DFT (PBEsol) predicts that the (210) surface of Nb4CrSi3 (space group I4/mcm) (no spin) has a surface energy of 2.71 J/m2.

r2SCAN+rVV10 gives the (213̄0) surface of Hf₂Sn intermetallic (space group P6₃/mmc) a surface energy of 1.76 J/m2.